DFT results

Ge2SiC (space group P-4m2), uniaxial [110] strain of +2.25% / DFT-PBEsol / mean atomic volume 16.4 Å³ per atom
BaCaSn3O8 (space group Cm) / DFT-HSE06 / calculated electronic band gap 3.83 eV
Mn2SiSe4 (space group Cmmm) / optB86b-vdW+SOC / magnetization M 0.00 Bohr magnetons per atom
Ti2CuAl5 (space group P4/mmm) / EAM (force field) / mean atomic volume 16.4 Å³ per atom